Relaxed structures from a DFT study of NbCp adsorbed on Si-terminated NbSi2(10-12) precovered with 15.6 Si per nm²

They can include metastable forms and reference structures, such as a clean host or a free molecule. Learned potentials proposed many of the starting structures, and made any amorphous part.

A slab (C5H5Nb28Si84), relaxed in rev-vdW-DF2 with the first 45 atoms held:
122
Lattice="14.3393 0 0 -4.658 10.7008 0 0 0 25" pbc="T T F"
Si 10.837 1.617 6
Si 6.56 2.243 6.037
Si -0.275 5.184 6
Si 9.787 5.81 6.037
Si 2.952 8.751 6
Si -1.325 9.377 6.037
Si 13.782 0.504 6.487
Si 2.67 4.071 6.487
Si 5.897 7.638 6.487
Nb 8.364 0.541 6.881
Si 4.105 1.081 6.863
Nb 11.592 4.108 6.881
Si 7.332 4.648 6.863
Nb 0.479 7.674 6.881
Si 10.559 8.215 6.863
Nb 0.284 2.986 7.313
Nb 3.511 6.553 7.313
Nb 6.738 10.12 7.313
Nb 1.702 0.082 7.744
Nb 4.929 3.648 7.744
Nb 8.156 7.215 7.744
Si 9.119 3.031 7.763
Si -1.993 6.598 7.763
Si 1.234 10.165 7.763
Si 12.238 1.901 8.138
Si 1.126 5.468 8.138
Si 4.353 9.035 8.138
Si 6.803 2.023 8.588
Si 2.526 2.649 8.626
Si 10.03 5.59 8.588
Si 5.753 6.216 8.626
Si -1.082 9.157 8.588
Si 8.981 9.783 8.626
Si 9.748 0.911 9.076
Si -1.364 4.478 9.076
Si 1.863 8.045 9.076
Nb 4.331 0.947 9.47
Si 0.071 1.487 9.451
Nb 7.558 4.514 9.47
Si 3.298 5.054 9.451
Nb 10.785 8.081 9.47
Si 6.525 8.621 9.451
Nb 10.589 3.393 9.901
Nb -0.523 6.96 9.901
Nb 2.704 10.526 9.901
Nb 12.004 0.507 10.329
Si 5.08 3.444 10.297
Nb 0.892 4.055 10.32
Si 8.337 7.032 10.348
Nb 4.109 7.629 10.345
Si -2.796 10.557 10.347
Si 8.226 2.252 10.71
Si 11.47 5.862 10.702
Si 0.314 9.412 10.706
Si 5.994 6 11.141
Si 4.939 10.12 11.112
Si 2.696 2.385 11.154
Si 12.842 3.081 11.172
Si 1.716 6.621 11.152
Si 9.263 9.557 11.182
Si 5.781 1.296 11.6
Si 8.999 4.93 11.607
Si -2.174 8.432 11.726
Nb 0.286 1.408 12.022
Si 10.43 1.894 12.089
Si -0.726 5.486 12.109
Nb 6.77 8.509 12.143
Si 2.552 9.006 12.136
Nb 3.556 4.971 12.15
Nb 6.557 3.741 12.402
Nb 3.297 0.24 12.545
Nb 9.827 7.306 12.581
Si 12.424 0.242 12.93
Si 1.093 4.073 12.938
Nb 11.198 4.414 12.862
Nb 0.075 7.991 12.924
Si 4.249 2.632 12.996
Si 4.377 7.381 12.995
Nb 7.941 0.878 13.088
Si 7.406 6.135 13.256
Si -3.759 9.872 13.314
Si 8.888 3.285 13.442
Si 0.987 10.339 13.483
Si 5.477 10.371 13.517
Si 12.824 2.586 13.738
Si 2.012 6.457 13.706
Si -2.141 6.757 13.81
Si 8.359 8.631 14.194
Si 5.431 4.921 14.444
Si 0.852 2.312 14.528
Si 6.305 2.51 14.799
Si 3.087 4.177 14.83
Si 5.905 8.308 14.816
Si 3.96 1.833 15.217
Si 9.006 6.362 15.204
Si 3.493 8.019 15.217
Si -1.691 10.33 15.193
Si 11.878 0.919 15.344
Si 9.798 4.157 15.447
Si 12.147 4.431 15.353
Si 2.48 10.161 15.392
Si 9.252 10.354 15.412
Si 0.252 6.884 15.45
Si 8.5 2.061 15.606
Si 0.347 9.197 15.63
Si 10.94 7.687 15.679
Si 6.697 6.383 15.957
Si -0.917 2.604 16.207
Nb 4.905 10.463 16.154
Si 2.41 6.086 16.253
Si -1.721 6.296 16.661
Si -3.324 9.745 16.864
H 7.071 8.991 17.817
H 4.564 7.998 18.021
C 6.164 9.569 17.978
C 4.842 9.048 18.088
C 10.748 0.283 18.181
H 11.592 0.967 18.22
C 3.954 10.134 18.345
C 9.386 0.629 18.407
H 2.882 10.058 18.51
H 9.01 1.624 18.631

A slab (C5H5Nb28Si84), relaxed in rev-vdW-DF2 with the first 45 atoms held:
122
Lattice="14.3393 0 0 -4.658 10.7008 0 0 0 25" pbc="T T F"
Si 10.837 1.617 6
Si 6.56 2.243 6.037
Si -0.275 5.184 6
Si 9.787 5.81 6.037
Si 2.952 8.751 6
Si -1.325 9.377 6.037
Si 13.782 0.504 6.487
Si 2.67 4.071 6.487
Si 5.897 7.638 6.487
Nb 8.364 0.541 6.881
Si 4.105 1.081 6.863
Nb 11.592 4.108 6.881
Si 7.332 4.648 6.863
Nb 0.479 7.674 6.881
Si 10.559 8.215 6.863
Nb 0.284 2.986 7.313
Nb 3.511 6.553 7.313
Nb 6.738 10.12 7.313
Nb 1.702 0.082 7.744
Nb 4.929 3.648 7.744
Nb 8.156 7.215 7.744
Si 9.119 3.031 7.763
Si -1.993 6.598 7.763
Si 1.234 10.165 7.763
Si 12.238 1.901 8.138
Si 1.126 5.468 8.138
Si 4.353 9.035 8.138
Si 6.803 2.023 8.588
Si 2.526 2.649 8.626
Si 10.03 5.59 8.588
Si 5.753 6.216 8.626
Si -1.082 9.157 8.588
Si 8.981 9.783 8.626
Si 9.748 0.911 9.076
Si -1.364 4.478 9.076
Si 1.863 8.045 9.076
Nb 4.331 0.947 9.47
Si 0.071 1.487 9.451
Nb 7.558 4.514 9.47
Si 3.298 5.054 9.451
Nb 10.785 8.081 9.47
Si 6.525 8.621 9.451
Nb 10.589 3.393 9.901
Nb -0.523 6.96 9.901
Nb 2.704 10.526 9.901
Si 5.097 3.442 10.305
Nb 0.885 4.048 10.282
Nb 4.101 7.64 10.343
Si -2.813 10.543 10.319
Nb 12 0.499 10.361
Si 8.333 7.041 10.363
Si 8.222 2.266 10.722
Si 11.469 5.863 10.697
Si 0.318 9.409 10.708
Si 2.674 2.382 11.129
Si 5.992 5.992 11.136
Si 12.853 3.084 11.2
Si 1.715 6.615 11.153
Si 9.216 9.542 11.177
Si 4.921 10.183 11.273
Si 5.817 1.28 11.597
Si 9 4.947 11.617
Si -2.149 8.385 11.663
Nb 0.299 1.397 12.109
Si 10.425 1.926 12.076
Nb 3.549 4.938 12.116
Si -0.728 5.486 12.113
Nb 6.757 8.476 12.082
Si 2.516 9.016 12.121
Nb 3.37 0.209 12.386
Nb 6.576 3.738 12.45
Nb 9.775 7.394 12.674
Si 1.097 4.056 12.816
Nb 11.208 4.444 12.839
Si 4.205 2.604 12.95
Si 4.294 7.326 12.935
Si 12.236 0.287 12.968
Nb 0.054 8.029 12.96
Nb 7.998 0.874 13.163
Si -3.626 9.816 13.168
Si 7.377 6.153 13.284
Si 8.91 3.338 13.49
Si 1.005 10.397 13.567
Si 2.012 6.429 13.732
Si 12.712 2.511 13.808
Si -2.145 6.742 13.812
Si 5.445 10.275 14.014
Si 8.259 9.028 14.272
Si 5.392 4.825 14.505
Si 0.929 2.642 14.646
Si 5.894 8.054 14.627
Si 6.161 2.303 14.671
Si 3.026 4.088 14.783
Si -1.414 9.873 14.799
Si 0.143 0.395 14.963
Si 3.875 1.532 15.035
Si 8.877 6.365 15.241
Si 12.168 4.587 15.337
Si 3.569 7.768 15.289
Si 2.774 9.981 15.306
Si 9.709 1.803 15.355
Si 9.88 4.231 15.428
Si 0.247 6.88 15.444
Si 10.747 7.79 15.454
Si 0.589 9.149 15.71
Nb 11.99 0.479 15.817
Si -0.938 2.728 16.105
Si 6.601 6.327 16.057
Si 7.628 1.393 16.268
Si 2.324 5.926 16.253
Si -3.098 9.864 16.44
Si -1.841 6.517 16.569
H 5.405 9.137 17.257
H 8.043 8.55 17.363
C 6.207 9.826 17.51
C 7.592 9.516 17.578
C 10.705 0.484 17.913
H 9.759 1.001 18.049
C 8.286 10.683 18.004
H 14.013 0.063 18.176
C 11.985 1.013 18.215
H 12.184 2.008 18.601

A slab (C5H5Nb28Si84), relaxed in rev-vdW-DF2 with the first 45 atoms held:
122
Lattice="14.3393 0 0 -4.658 10.7008 0 0 0 25" pbc="T T F"
Si 10.837 1.617 6
Si 6.56 2.243 6.037
Si -0.275 5.184 6
Si 9.787 5.81 6.037
Si 2.952 8.751 6
Si -1.325 9.377 6.037
Si 13.782 0.504 6.487
Si 2.67 4.071 6.487
Si 5.897 7.638 6.487
Nb 8.364 0.541 6.881
Si 4.105 1.081 6.863
Nb 11.592 4.108 6.881
Si 7.332 4.648 6.863
Nb 0.479 7.674 6.881
Si 10.559 8.215 6.863
Nb 0.284 2.986 7.313
Nb 3.511 6.553 7.313
Nb 6.738 10.12 7.313
Nb 1.702 0.082 7.744
Nb 4.929 3.648 7.744
Nb 8.156 7.215 7.744
Si 9.119 3.031 7.763
Si -1.993 6.598 7.763
Si 1.234 10.165 7.763
Si 12.238 1.901 8.138
Si 1.126 5.468 8.138
Si 4.353 9.035 8.138
Si 6.803 2.023 8.588
Si 2.526 2.649 8.626
Si 10.03 5.59 8.588
Si 5.753 6.216 8.626
Si -1.082 9.157 8.588
Si 8.981 9.783 8.626
Si 9.748 0.911 9.076
Si -1.364 4.478 9.076
Si 1.863 8.045 9.076
Nb 4.331 0.947 9.47
Si 0.071 1.487 9.451
Nb 7.558 4.514 9.47
Si 3.298 5.054 9.451
Nb 10.785 8.081 9.47
Si 6.525 8.621 9.451
Nb 10.589 3.393 9.901
Nb -0.523 6.96 9.901
Nb 2.704 10.526 9.901
Nb 12.007 0.505 10.336
Si 5.095 3.437 10.325
Nb 0.887 4.053 10.317
Si 8.318 7.017 10.349
Nb 4.107 7.632 10.331
Si -2.794 10.546 10.333
Si 8.219 2.268 10.695
Si 11.471 5.862 10.683
Si 0.322 9.418 10.74
Si 2.685 2.421 11.194
Si 12.856 3.082 11.163
Si 5.961 5.951 11.185
Si 1.702 6.65 11.172
Si 9.224 9.507 11.178
Si 4.95 10.139 11.181
Si 8.974 4.912 11.623
Si 5.772 1.284 11.652
Si -2.13 8.388 11.667
Si 10.419 1.901 12.043
Nb 3.488 4.973 12.033
Nb 0.264 1.342 12.113
Si -0.694 5.444 12.111
Nb 6.768 8.464 12.101
Si 2.514 9.082 12.152
Nb 3.317 0.251 12.46
Nb 6.592 3.722 12.491
Nb 9.835 7.291 12.594
Nb 11.204 4.435 12.803
Si 12.271 0.221 12.915
Si 1.126 4.014 12.942
Si 4.291 7.377 12.925
Nb 8.028 0.888 13.006
Nb 0.064 8.047 12.981
Si 4.229 2.706 13.065
Si -3.608 9.745 13.214
Si 7.39 6.118 13.26
Si 8.973 3.251 13.468
Si 12.73 2.572 13.698
Si 2.062 6.382 13.723
Si 5.399 10.181 13.747
Si 0.998 10.491 13.706
Si -2.101 6.71 13.752
Si 8.347 8.69 14.193
Si 0.925 2.291 14.589
Si 3.785 4.541 14.711
Si 5.867 8.036 14.737
Si 13.967 0.031 14.935
Si 6.555 2.289 14.95
Si -1.412 9.944 14.906
Si 3.295 1.817 15.032
Si 6.13 4.678 15.011
Si 9.006 6.342 15.24
Si 3.435 8.047 15.195
Si 11.595 1.03 15.275
Si 12.193 4.431 15.293
Si 9.878 4.125 15.448
Si 0.362 6.667 15.446
Si 10.908 7.681 15.499
Si 2.921 10.476 15.531
Si 9.004 1.778 15.57
Si 0.732 8.923 15.57
Si -0.959 2.515 16.175
Si 2.597 6.035 16.261
Nb 5.171 0.578 16.378
Si 6.905 6.529 16.355
Si -3.326 9.842 16.392
Si -1.721 6.325 16.578
H 5.574 3.231 17.984
H 3.102 2.146 18.159
C 5.346 2.186 18.183
C 4.044 1.613 18.267
C 6.298 1.153 18.421
H 7.378 1.274 18.429
C 4.192 0.226 18.551
C 0.927 10.639 18.65
H -1.278 10.21 18.66
H 1.365 9.67 18.877

A slab (C5H5Nb28Si84), relaxed in rev-vdW-DF2 with the first 45 atoms held:
122
Lattice="14.3393 0 0 -4.658 10.7008 0 0 0 25" pbc="T T F"
Si 10.837 1.617 6
Si 6.56 2.243 6.037
Si -0.275 5.184 6
Si 9.787 5.81 6.037
Si 2.952 8.751 6
Si -1.325 9.377 6.037
Si 13.782 0.504 6.487
Si 2.67 4.071 6.487
Si 5.897 7.638 6.487
Nb 8.364 0.541 6.881
Si 4.105 1.081 6.863
Nb 11.592 4.108 6.881
Si 7.332 4.648 6.863
Nb 0.479 7.674 6.881
Si 10.559 8.215 6.863
Nb 0.284 2.986 7.313
Nb 3.511 6.553 7.313
Nb 6.738 10.12 7.313
Nb 1.702 0.082 7.744
Nb 4.929 3.648 7.744
Nb 8.156 7.215 7.744
Si 9.119 3.031 7.763
Si -1.993 6.598 7.763
Si 1.234 10.165 7.763
Si 12.238 1.901 8.138
Si 1.126 5.468 8.138
Si 4.353 9.035 8.138
Si 6.803 2.023 8.588
Si 2.526 2.649 8.626
Si 10.03 5.59 8.588
Si 5.753 6.216 8.626
Si -1.082 9.157 8.588
Si 8.981 9.783 8.626
Si 9.748 0.911 9.076
Si -1.364 4.478 9.076
Si 1.863 8.045 9.076
Nb 4.331 0.947 9.47
Si 0.071 1.487 9.451
Nb 7.558 4.514 9.47
Si 3.298 5.054 9.451
Nb 10.785 8.081 9.47
Si 6.525 8.621 9.451
Nb 10.589 3.393 9.901
Nb -0.523 6.96 9.901
Nb 2.704 10.526 9.901
Si 5.096 3.465 10.339
Nb 0.893 4.055 10.301
Nb 4.113 7.641 10.329
Si -2.81 10.549 10.298
Nb 12.003 0.493 10.365
Si 8.31 7.017 10.365
Si 8.214 2.267 10.719
Si 11.458 5.852 10.717
Si 0.334 9.397 10.678
Si 2.766 2.455 11.131
Si 12.822 3.037 11.155
Si 5.956 5.969 11.196
Si 1.72 6.63 11.167
Si 9.211 9.514 11.191
Si 4.937 10.19 11.29
Si 5.73 1.343 11.63
Si 8.978 4.901 11.647
Si -2.155 8.393 11.695
Nb 0.326 1.37 12.02
Si 10.416 1.902 12.111
Nb 3.503 4.988 12.091
Si -0.688 5.435 12.056
Nb 6.788 8.479 12.095
Si 2.539 9.047 12.098
Nb 3.303 0.207 12.381
Nb 6.557 3.752 12.54
Nb 9.78 7.288 12.65
Si 1.195 3.943 12.902
Nb 11.233 4.422 12.889
Si 4.36 7.494 12.937
Nb 0.093 7.94 12.881
Si 12.125 0.275 13.025
Nb 7.896 0.886 13.009
Si 4.192 2.683 13.225
Si 7.389 6.155 13.23
Si -3.594 9.77 13.212
Si 0.946 10.335 13.445
Si 8.908 3.238 13.51
Si -0.95 3.216 13.622
Si -2.109 6.768 13.676
Si 2.121 6.539 13.756
Si 1.98 1.813 14.029
Si 5.408 10.651 14.207
Si 8.346 8.824 14.274
Si -0.414 0.983 14.537
Si 5.868 8.347 14.797
Si 3.727 4.946 14.881
Si 6.107 2.576 15.013
Si 6.089 5.021 15.03
Si -1.699 10.436 15.001
Si 8.981 6.306 15.247
Si 3.472 8.204 15.252
Si 0.271 6.883 15.432
Si 2.429 10.357 15.385
Si 9.876 4.08 15.48
Si 12.18 4.441 15.486
Si 0.26 9.202 15.479
Si 9.179 1.734 15.556
Si 3.614 2.709 15.641
Si 10.981 7.474 15.591
Si -3.998 9.729 15.64
Si -0.409 2.899 15.981
Si 2.502 6.371 16.369
Si 6.943 6.798 16.431
Nb 1.517 1.288 16.603
Si -1.648 6.321 16.803
Si 7.238 1.497 16.902
H -1.479 9.937 18.282
C 2.53 0.095 18.45
H 3.974 1.8 18.516
C 1.111 0.053 18.628
C 2.947 1.447 18.572
H -4.158 9.855 18.662
C 0.657 1.386 18.847
C 1.791 2.251 18.796
H 1.782 3.331 18.922
H -0.368 1.688 19.042

A slab (C5H5Nb28Si84), relaxed in rev-vdW-DF2 with the first 45 atoms held:
122
Lattice="14.3393 0 0 -4.658 10.7008 0 0 0 25" pbc="T T F"
Si 10.837 1.617 6
Si 6.56 2.243 6.037
Si -0.275 5.184 6
Si 9.787 5.81 6.037
Si 2.952 8.751 6
Si -1.325 9.377 6.037
Si 13.782 0.504 6.487
Si 2.67 4.071 6.487
Si 5.897 7.638 6.487
Nb 8.364 0.541 6.881
Si 4.105 1.081 6.863
Nb 11.592 4.108 6.881
Si 7.332 4.648 6.863
Nb 0.479 7.674 6.881
Si 10.559 8.215 6.863
Nb 0.284 2.986 7.313
Nb 3.511 6.553 7.313
Nb 6.738 10.12 7.313
Nb 1.702 0.082 7.744
Nb 4.929 3.648 7.744
Nb 8.156 7.215 7.744
Si 9.119 3.031 7.763
Si -1.993 6.598 7.763
Si 1.234 10.165 7.763
Si 12.238 1.901 8.138
Si 1.126 5.468 8.138
Si 4.353 9.035 8.138
Si 6.803 2.023 8.588
Si 2.526 2.649 8.626
Si 10.03 5.59 8.588
Si 5.753 6.216 8.626
Si -1.082 9.157 8.588
Si 8.981 9.783 8.626
Si 9.748 0.911 9.076
Si -1.364 4.478 9.076
Si 1.863 8.045 9.076
Nb 4.331 0.947 9.47
Si 0.071 1.487 9.451
Nb 7.558 4.514 9.47
Si 3.298 5.054 9.451
Nb 10.785 8.081 9.47
Si 6.525 8.621 9.451
Nb 10.589 3.393 9.901
Nb -0.523 6.96 9.901
Nb 2.704 10.526 9.901
Nb 12.004 0.515 10.332
Si 5.083 3.445 10.298
Nb 0.888 4.048 10.327
Si 8.335 7.032 10.346
Nb 4.109 7.629 10.346
Si -2.797 10.549 10.34
Si 8.222 2.256 10.705
Si 11.468 5.858 10.694
Si 0.325 9.412 10.705
Si 5.994 6.005 11.141
Si 4.938 10.125 11.104
Si 2.681 2.378 11.167
Si 12.852 3.069 11.173
Si 1.716 6.614 11.153
Si 9.242 9.544 11.169
Si 5.791 1.297 11.6
Si 8.981 4.938 11.607
Si -2.13 8.391 11.674
Nb 0.281 1.367 12.122
Si 10.406 1.915 12.081
Si -0.725 5.476 12.107
Nb 6.769 8.519 12.128
Si 2.561 8.993 12.136
Nb 3.558 4.967 12.155
Nb 6.559 3.756 12.405
Nb 3.35 0.223 12.486
Nb 9.826 7.322 12.588
Nb 11.181 4.44 12.848
Si 12.336 0.296 12.915
Si 1.113 4.073 12.929
Nb 0.086 7.987 12.928
Si 4.249 2.63 12.989
Si 4.405 7.385 13.011
Nb 7.949 0.889 13.095
Si -3.605 9.757 13.192
Si 7.39 6.175 13.274
Si 8.882 3.302 13.447
Si 1.01 10.333 13.488
Si 5.433 10.318 13.516
Si 2.032 6.472 13.713
Si 12.784 2.676 13.752
Si -2.131 6.747 13.809
Si 8.406 8.772 14.175
Si 5.426 4.92 14.449
Si 0.796 2.435 14.63
Si 6.313 2.511 14.789
Si 3.116 4.188 14.862
Si 6.061 8.366 14.867
Si 14.068 0.063 14.999
Si -1.603 10.337 15.132
Si 3.985 1.852 15.22
Si 8.955 6.413 15.215
Si 3.573 8.01 15.224
Si 11.833 1.004 15.307
Si 9.75 4.208 15.444
Si 12.079 4.509 15.374
Si 2.524 10.137 15.387
Si 0.256 6.893 15.456
Si 8.508 2.07 15.613
Si 10.876 7.771 15.575
Si 0.396 9.198 15.66
Si 6.658 6.368 15.973
Si -1.01 2.694 16.243
Nb 4.938 10.478 16.163
Si 2.426 6.108 16.256
Si -1.791 6.415 16.611
Si -3.411 9.903 16.617
H 7.147 9.075 17.836
H 4.668 8.012 18.032
C 6.223 9.627 17.991
C 4.915 9.069 18.101
C 10.765 0.339 18.188
H 11.59 1.047 18.219
C 9.394 0.647 18.414
C 3.996 10.131 18.353
H 2.927 10.024 18.515
H 8.99 1.631 18.634

A slab (Nb27Si84), relaxed in rev-vdW-DF2 with the first 45 atoms held:
111
Lattice="14.3393 0 0 -4.658 10.7008 0 0 0 25" pbc="T T F"
Si 10.837 1.617 6
Si 6.56 2.243 6.037
Si -0.275 5.184 6
Si 9.787 5.81 6.037
Si 2.952 8.751 6
Si -1.325 9.377 6.037
Si 13.782 0.504 6.487
Si 2.67 4.071 6.487
Si 5.897 7.638 6.487
Nb 8.364 0.541 6.881
Si 4.105 1.081 6.863
Nb 11.592 4.108 6.881
Si 7.332 4.648 6.863
Nb 0.479 7.674 6.881
Si 10.559 8.215 6.863
Nb 0.284 2.986 7.313
Nb 3.511 6.553 7.313
Nb 6.738 10.12 7.313
Nb 1.702 0.082 7.744
Nb 4.929 3.648 7.744
Nb 8.156 7.215 7.744
Si 9.119 3.031 7.763
Si -1.993 6.598 7.763
Si 1.234 10.165 7.763
Si 12.238 1.901 8.138
Si 1.126 5.468 8.138
Si 4.353 9.035 8.138
Si 6.803 2.023 8.588
Si 2.526 2.649 8.626
Si 10.03 5.59 8.588
Si 5.753 6.216 8.626
Si -1.082 9.157 8.588
Si 8.981 9.783 8.626
Si 9.748 0.911 9.076
Si -1.364 4.478 9.076
Si 1.863 8.045 9.076
Nb 4.331 0.947 9.47
Si 0.071 1.487 9.451
Nb 7.558 4.514 9.47
Si 3.298 5.054 9.451
Nb 10.785 8.081 9.47
Si 6.525 8.621 9.451
Nb 10.589 3.393 9.901
Nb -0.523 6.96 9.901
Nb 2.704 10.526 9.901
Nb 11.997 0.493 10.336
Si 5.099 3.442 10.301
Nb 0.888 4.057 10.302
Nb 4.105 7.644 10.345
Si -2.813 10.536 10.327
Si 8.33 7.035 10.359
Si 8.216 2.26 10.72
Si 11.465 5.861 10.701
Si 0.314 9.409 10.701
Si 2.668 2.381 11.121
Si 5.998 6.005 11.139
Si 12.858 3.06 11.151
Si 1.716 6.631 11.162
Si 9.226 9.531 11.183
Si 4.915 10.176 11.295
Si 5.8 1.284 11.602
Si 8.986 4.936 11.625
Si -2.16 8.396 11.679
Nb 0.299 1.361 12.132
Si 10.41 1.915 12.072
Nb 3.575 4.99 12.134
Si -0.721 5.467 12.094
Nb 6.769 8.479 12.051
Si 2.523 9.027 12.12
Nb 3.342 0.229 12.418
Nb 6.56 3.748 12.447
Nb 9.795 7.36 12.644
Nb 11.215 4.413 12.835
Si 12.162 0.304 12.924
Si 4.212 2.633 12.919
Si 1.085 4.03 12.873
Nb 0.064 7.996 12.921
Si 4.391 7.442 12.967
Nb 7.931 0.893 13.166
Si 7.377 6.17 13.287
Si -3.567 9.808 13.282
Si 8.883 3.31 13.495
Si 0.967 10.353 13.531
Si 12.95 2.686 13.681
Si 2.103 6.571 13.729
Si -2.128 6.713 13.776
Si 5.475 10.58 14.107
Si 8.276 8.881 14.185
Si 5.379 4.921 14.477
Si 1.068 2.475 14.63
Si 6.072 2.441 14.718
Si 2.977 4.236 14.713
Si 5.949 8.338 14.747
Si 13.918 0.293 14.863
Si 3.736 1.729 15.029
Si -1.554 10.132 14.979
Si 8.888 6.38 15.245
Si 12.21 4.349 15.326
Si 3.578 7.877 15.325
Si 9.891 4.206 15.399
Si 0.251 6.848 15.394
Si 2.615 10.045 15.357
Si 9.562 1.82 15.48
Si 10.827 7.668 15.505
Si 0.431 9.133 15.644
Si 6.583 6.426 16.012
Si -0.804 2.381 16.149
Si 7.468 1.455 16.333
Si 2.35 6.011 16.264
Si -3.466 9.893 16.345
Si -1.742 6.306 16.569
